First-principles data

We ran HSE06+BSE on SrZrSi2O7 (C2) (biaxially strained by +2% in the (001) plane) and found that its binding energy of the lowest zero-momentum exciton is 1.310 eV, its excitation energy of the lowest-lying bright excitonic state is 5.129 eV and its n at 589 nm including e–h interaction is 1.897.